## BaMn$_{2}$Bi$_{2}$ (space group #139), at 1 GPa
r²SCAN+rVV10 results
net moment: 0.00 μB/atom

## Fr$_{2}$WOCl$_{5}$ (space group #107), +1% biaxial strain in the (001) plane
GGA-PBEsol results
lowest optical phonon at the zone centre (negative if imaginary): 20.78 cm⁻¹